DFT results

We ran PBE on Cu6SbAsS8 (#6) (+2.4% (100) biaxial strain, out-of-plane dimension fixed) and found that its mean distance to the nearest neighbour is 2.342 Å, its shortest distance from Cu to its first shell of neighbours is 2.321 Å and its longest distance from Cu to its first shell of neighbours is 2.379 Å. We ran rev-vdW-DF2 on h-boron nitride (strained +1.12% in shear between [1-100] and [11-20]) and found that its mean distance to the nearest neighbour is 1.445 Å, its shortest distance from N to its first shell of neighbours is 1.445 Å and its longest distance from N to its first shell of neighbours is 1.453 Å. We ran PBEsol on RuCu3 (Cmmm) (on the lattice of CoCu3) and found that its mean distance to the nearest neighbour is 2.452 Å and its mean distance from the Ru site to its 12 nearest neighbours is 2.507 Å. We ran PBEsol on TiVO4 (#7) (strained +2.25% in shear between [001] and [010]) and found that its mean distance to the nearest neighbour is 1.853 Å, its shortest distance from Ti to its first shell of neighbours is 1.836 Å and its longest distance from Ti to its first shell of neighbours is 2.156 Å. When potassium tetrafluorogallate (#140) is calculated with PBE (remark: doubtful), the mean distance to the nearest neighbour is 1.986 Å, the lattice constant a is 5.667 Å, the lattice constant c is 11.93 Å and the mean distance from the Ga site to its 4 nearest neighbours is 1.838 Å. We ran rev-vdW-DF2 on MoSeTe (#156) (strained +1.5% in shear between [11-20] and [0001]) and found that its mean distance to the nearest neighbour is 2.609 Å, its shortest distance from Te to its first shell of neighbours is 2.717 Å and its longest distance from Te to its first shell of neighbours is 2.723 Å. We ran PBEsol on a two-dimensional structure of ordered GeS0.5Se0.5 (biaxial in-plane strain ε = +1.5%) and found that its mean distance to the nearest neighbour is 2.439 Å, its height between the outermost atoms is 2.480 Å, its shortest distance from Ge to its first shell of neighbours is 2.367 Å and its longest distance from Ge to its first shell of neighbours is 2.652 Å. We ran LDA on a sheet of NbSSe (on the lattice of MoSSe) and found that its mean distance to the nearest neighbour is 2.452 Å, its height between the outermost atoms is 3.321 Å and its mean distance from the Nb site to its 6 nearest neighbours is 2.476 Å. When ordered Ga0.5In0.5N (#12) (constrained to the ScInN2 lattice) is calculated with PBEsol, the mean distance to the nearest neighbour is 2.213 Å and the mean distance from the Ga site to its 6 nearest neighbours is 2.242 Å. When orthorhombic nickel germanide (strained +1.12% in shear between [001] and [010]) is calculated with PBE, the mean distance to the nearest neighbour is 2.356 Å, the shortest distance from Ni to its first shell of neighbours is 2.356 Å and the longest distance from Ni to its first shell of neighbours is 2.846 Å. We ran PBE on HfTa2Mo2C5 (#12) (strained +1.5% in shear between [100] and [010]) and found that its mean distance to the nearest neighbour is 2.176 Å, its shortest distance from Mo to its first shell of neighbours is 2.152 Å and its longest distance from Mo to its first shell of neighbours is 2.344 Å. We ran r²SCAN on ZrTi2Hf2N5 (#160) (constrained to the ZrTi2Nb2N5 lattice) and found that its mean distance to the nearest neighbour is 2.174 Å and its mean distance from the Hf site to its 6 nearest neighbours is 2.210 Å.